DFT results

Crystal  Space group  Case  Functional  Remark  Result
Zn-Ta co-doped wurtzite AlN with 4.17% Zn and 2.08% Ta on the cation sites  -  no applied stress, one SQS realization with cell contents Al45Zn2TaN48  r²SCAN+rVV10  -  mean Z* of N normal to the c axis -2.54 e; average Born effective charge of N along the c axis -2.71 e
tetragonal BaTiO3  P4mm  interstitial P  DD-RSH-CAM  the perfect host is probably unstable at 0 K  shortest P–O separation, defect charge +5 1.51 Å; shortest P–O separation, defect charge +3 1.53 Å; shortest P–O separation, defect charge -1 1.60 Å
atomic Si adsorbed on Ni/Si-terminated NiSi(111)  -  -  rev-vdW-DF2  this method missed its lab check  formation energy w.r.t. SiH4(g) + H2(g) -0.69 eV
gas-phase dissociative electron attachment e⁻ + BF3(NHMe2) → BF2(NHMe2)⁻ (as loosely held pieces) + F  -  -  CCSD(T)//ωB97X-D3(BJ)  not checked against measurements  reaction threshold energy from thermochemistry at 0 K 6.95 eV
Al:HfO2 in the non-polar Pbcn phase, with Al on 6.25% of cation sites and compensating V_O on 1.56% of O sites  -  on a (111) polar-phase template at +1% epitaxial strain, in its own energetically favored orientation, one Hf30Al2O63 quasirandom configuration  GGA-PBEsol  not checked against measurements  energy referenced to the polar Pca21 film 42.8 meV per formula unit
gaseous Ni(NMe2)2⁺  -  doublet, cation of: bis(dimethylamido)nickel  ωB97M-V//ωB97X-D3(BJ)  a ground state's spin is unsure; spin-contaminated  change in electronic energy from doublet to quartet 0.06 eV
amorphous HfO2 surface with an OH density of 6.7 nm⁻²  -  reaction O-H* + HfCp(NMe2)3 → O-Hf(C5H5)(NMe2)2* + HNMe2 (HfCp(NMe2)3 = (cyclopentadienyl)tris(dimethylamido)hafnium) at a full inhibitor layer of iodoethane (bound by EtI → C2H5* + I*; 1.7 per nm²), less one molecule per cell,, in-plane cell area 1.19 nm², pressure of the gas 10 Pa  transition-state theory on rev-vdW-DF2//r²SCAN+rVV10  not checked against measurements; one patch of a glass that a learned potential made; with estimated vibrations  log₁₀ of the net reaction rate per surface site (s⁻¹) at 150 °C, side reactions ignored 1.3; log₁₀ of the net reaction rate per surface site (s⁻¹) at 250 °C, side reactions ignored -0.3; log₁₀ of the net reaction rate per surface site (s⁻¹) at 350 °C, side reactions ignored -1.4
a shorted capacitor of polar (Pca21) Hf0.5Zr0.5O2 (001) between W(110) electrodes  -  8 cation planes thick, ordered alloy, bcc W strained to fit the film, abrupt single-domain model, polarization counted from cubic fluorite, with 1/6 O added for each outermost cation at its top interface, polarized toward the top interface  TASK on r²SCAN+rVV10 geometries  the same calculation in HSE06 missed its lab check  φBn at the interface where P points from the electrode into the film 1.94 eV; electron SBH at the interface on the head side of the polarization vector 2.23 eV; hole injection barrier at the electrode from which the polarization points away 3.41 eV; hole Schottky barrier height with polarization pointing toward the interface 3.11 eV
diamond (C)  -  vanadium substitutional, atoms exchanged with reservoirs of the pure elements  r²SCAN with HSE06 band edges  not converged with the cell's size; not checked against measurements  defect formation energy at mid-gap 8.56 eV; preferred defect charge q with the electron chemical potential at mid-gap 0.00 e
ZnO  P6_3mc  glide on (0001) with slip vector 1/3[1-100], glide set, ε⊥ = +3% (tension positive), work against the corresponding fixed normal stress included  r²SCAN  -  magnitude of the slip displacement vector 1.868 Å
C substituting for Si at the coincidence interface of tetragonal WSi2(110) with Si-terminated 3C-SiC(111)  -  substituting for Si 0.5 Å from the interface plane, one solute atom per 0.71 nm², matched at 4:9 surface cells, rotated by 0.2°, SiC strained by -1.7% and -2.5%  r²SCAN  not checked against measurements; an idealized interface, with no sites tried inside the SiC; it has split into two defects; the solute relaxes over 1 Å off that site  solute segregation energy, referenced to a substitutional site in bulk WSi2 (negative values favour segregation) -1.95 eV
gaseous GeCl3SiHCl2  -  -  ωB97X-D3(BJ)  -  molecular dipole moment 1.92 D
[TiO(H2O)5]²⁺ + C2H4O2 ⇌ [TiO(C2H4O2)(H2O)4]²⁺ + H2O in water  -  ligand, in any protonation state: acetate  ωB97M-V/C-PCM//B3LYP-D4 with no outer waters  not checked against measurements, and ωB97M-V/SMD's mean absolute error on binding constants is 8.1 log units  log Keq at 25 °C -2.5
HfZrO4  Pc  N_O-Si_Hf associate, polar orthorhombic phase, Hf and Zr in alternate (001) planes, charge -1, on the O site with 2 Hf at 2.12 to 2.24 Å and 2 Zr at 2.15 to 2.26 Å, atom: Hf with 6 O at 2.03 to 2.29 Å and 1 N at 2.23 Å, 2.2 Å from the defect  r²SCAN ΔSCF  such values missed their lab check, which had only other elements; the frozen core may make Hf's shifts 10 to 20% too large  Hf 4f core-level shift relative to the perfect crystal -0.47 eV; initial-state Hf 4f binding-energy shift with respect to the pristine crystal -0.45 eV; final-state term of the Hf 4f CLS (referenced to the defect-free bulk) -0.02 eV
α-Ga2O3  R-3c  Cl_O center, atoms exchanged with reservoirs of the pure elements  r²SCAN with HSE06 band edges  not converged with the cell's size; not checked against measurements  defect formation energy at mid-gap 3.13 eV; preferred defect charge q with the electron chemical potential at mid-gap 1 e
a regular Zn-O bond near the interface of amorphous Al2O3 on amorphous InGa3Zn2O8  -  1.6 Å into the amorphous InGa3Zn2O8 from interface 1, total charge 0, reaction: Zn-O + H2 → Zn-H + H-O  r²SCAN+rVV10  one path at one site in one model; not checked against measurements  initial-state energy relative to the isolated neutral site and gas-phase H2 0.72 eV; transition-state energy relative to the isolated neutral site and gas-phase H2 1.18 eV; energy of the reaction-path end point relative to the neutral site and H2 at infinite separation 0.95 eV